According to r2SCAN, Te substituting for Se (TeSe) (3-fold site) in Sb$_5$Se$_8$ (F-43m, cubic) (1 out of 32) has a ⟨d$_{NN}$⟩ (dopant site, 3-fold coordination) of 2.974 Å.
At the r2SCAN level, Al substituting for Pb (AlPb) (site 2 of 2) in Pb$_2$TiSnO$_6$ (R3, rhombohedral) (1 out of 8) (remark: doubtful: a label or description may not fit the structure that was computed) shows a ⟨d$_{NN}$⟩ (dopant site, 3-fold coordination) of 1.846 Å and a lattice volume change on a per-atom basis of -2.996 %.